DFT results

Compound & Symmetry & System & Functional & Remark & Defect formation energy [eV] \\
\hline
ordered Cd$_{0.5}$Zn$_{0.5}$Se & P3m1 & neutral Se vacancy (next to 4 Cd), 32-atom simulation cell, with respect to the elemental phases & RPBE & doubtful: it includes the strain energy of another functional's geometry & 1.28 \\
monoclinic ZrO$_2$ & P2$_1$/c & neutral Zr vacancy, supercell size: 24 atoms, chemical potential limit: Zr-rich & MS2 & doubtful: it includes the strain energy of another functional's geometry & 16.20 \\
CoNiCu & P3m1 & neutral Ni vacancy, 27-atom simulation cell, with respect to the elemental phases & rSCAN & doubtful: it includes the strain energy of another functional's geometry & 1.64 \\
Ge$_9$Si$_5$ & Cm & neutral Si-on-Ge antisite (site 7 of 9), supercell size: 42 atoms, chemical potential limit: Ge-rich & PET-OMat-S (machine-learned potential) & - & -0.07 \\